DFT results

* substitutional Cl on the Ni site at the coincidence-site interface of Si-terminated NiSi2(111) and Si-terminated 3C-SiC(111), substituting on the most compressed Ni site, one solute atom per 1.13 nm², matched at 9:13 surface cells, rotated by 13.9°, SiC strained by 2.9% and 2.9%: r²SCAN (remark: not checked against measurements; an idealized interface, with no sites tried inside the SiC; the solute relaxes over 1 Å off that site) segregation energy from a substitutional site in bulk NiSi2 (negative if bound) -1.61 eV
* As substitution for Si at the Si-terminated NiSi2(111) ∥ Ti-terminated TiN(111) CSL interface, solute on an Si site, 2.6 Å from the interface, 0.88 nm²/solute, 7:12 matched surface cells, rotated 10.9°, TiN strained by -2.8%/-2.8%: r²SCAN (remark: not checked against measurements; an idealized interface, with no sites tried inside the TiN) segregation energy from a substitutional site in bulk NiSi2 (negative if bound) -0.01 eV
* Mn substituting for Si at the Σ5 (210)[001] symmetric tilt grain boundary in fluorite NiSi2, one solute atom per 1.30 nm²: RPBE (remark: not checked against measurements) segregation energy from a substitutional site in bulk NiSi2 (negative if bound) (most stable site) -0.09 eV